DFT results

Rb6BaPb8O12 in R3 by DFT (r2SCAN) → ρ 6.20 g/cm³, E_hull (compound itself excluded from the hull) 35 meV atom⁻¹, cohesive energy 3.79 eV/atom
BaMgO2 in P3121 by DFT (r2SCAN) → ρ 4.74 g/cm³, E_hull (compound itself excluded from the hull) 55 meV atom⁻¹, cohesive energy 5.17 eV/atom